First-principles data

With r2SCAN, we obtain for Fe5 P2 Zr1 (R3̄m, rhombohedral) a volume of 12.8 Å3/atom.

With r2SCAN+rVV10, we obtain for Cl6 In2 Li1 Sc1 (Fm3̄m, cubic) a heat of formation of -1.84 eV/atom.

With r2SCAN, we obtain for Ag1 S1 Tl1 (Pnma, orthorhombic) a net magnetization of 0.00 Bohr magnetons per atom.

Calculations on Li5 Sn1 Tl1 (R3m, rhombohedral) with r2SCAN yield a net magnetization of 0.00 Bohr magnetons per atom.

With r2SCAN, we obtain for SrNi5Ge3 (Cmcm) (no spin) a heat of formation of -0.43 eV/atom.

Calculations on Mg4CdTe5 (I-4) with r2SCAN yield an electronic contribution to the dielectric constant from r2SCAN of 5.37.

With r2SCAN, we obtain for Cu1 Li1 O4 V1 (Imma, orthorhombic) a mass density of 4.34 g/cm3, an energy relative to competing phases of 5 meV atom⁻¹ and a cohesive energy Ec of 5.10 eV/atom.

With r2SCAN, we obtain for Ba2 Bi1 F1 (Pnma, orthorhombic) a calculated smallest valence-to-conduction band separation at the same k-point of 0.45 eV.